First-principles data

## Hf$_8$C$_3$N$_2$ [C2/m, monoclinic]
r2SCAN meta-GGA results
D(E$_F$) with spin-orbit interaction: 0.38 per eV per atom
E$_{coh}$ (SOC): 7.35 eV per atom

## Rb2Cd2PuTe4 [C2/m]
r2SCAN+rVV10 results
D(E$_F$) with spin-orbit interaction: 0.27 per eV per atom

## Hf$_2$Ni$_2$Ir$_4$B [I4/mmm, tetragonal]
r2SCAN meta-GGA results
D(E$_F$) with spin-orbit interaction: 0.43 per eV per atom
E$_{coh}$ (SOC): 6.67 eV per atom

## La$_4$GeBi$_2$ [I-42d, tetragonal]
r2SCAN+rVV10 results
D(E$_F$) with spin-orbit interaction: 0.64 per eV per atom